DFT results

When the barium rhodium boride BaRhB in P4/nmm is calculated with the learned potential PET-MAD, at its own relaxed structure and not DFT's, the volume of the structure optimised with an ML potential alone is 24.25 Å^3/atom, the formation energy E_f from a purely MLIP-based relaxation is -0.482 eV per atom and the energy above the convex hull after relaxation with a machine-learned potential alone is 16 meV atom⁻¹.